Q: What does HISS give for the (100) facet of orthorhombic CsAuS (cesium gold sulfide) (Cmcm) (d_slab = 10.4 Å) (remark: doubtful: the k-mesh, or the interpolation on it, may be too coarse)?
A: The ionization potential (IP) is 4.77 eV.

Q: What does WC give for the (11-20) surface of BaSrSeTe (R3m) (7.0 Å film)?
A: The ionization potential (IP) is 3.73 eV.

Task: estimate the DFT (PBEsol) result for the (110) surface of K3NbSe2Te2 (Fmm2) (12.1 Å film).
Answer: ionization potential (IP) 5.17 eV

Task: estimate the HSEsol+SOC result for the (112̄0) facet of rhombohedral CdHg₂Zn₂S₅ (cadmium mercury zinc sulfide) (R3m) (d_slab = 8.0 Å).
Answer: ionization potential (IP) 6.47 eV